Simulation summary

Task: estimate the HSE06-D3(BJ)//r²SCAN+rVV10 result for the reaction B2H6(g) → BH3* + BH3(g) (dissociative adsorption) at the two atoms of one dimer (bare Ge and bare Ge) on otherwise Cl-covered Ge(001)-2×1 (2.56 nm² cell) (remark: not checked against measurements).
Answer: E_ads before reaction (negative = bound) -0.59 eV and reaction energy from separated reactants to separated products 0.72 eV

Task: estimate the RPBE//r²SCAN+rVV10 result for the etch step (*Si)SiH3 + HCl(g) → *SiH + SiH3Cl(g) (HCl breaking the last Si-Si back bond) on Si(111) capped by a monolayer of H, one on each topmost Si (1.15 nm² cell) (remark: not checked against measurements).
Answer: E_ads before reaction (negative = bound) 0.06 eV, reaction energy from the separated reactants to the separated products -0.73 eV, ΔE_rxn (separated reactants → adsorbed products, before desorption) -0.65 eV and energy change on desorption of the gaseous product -0.08 eV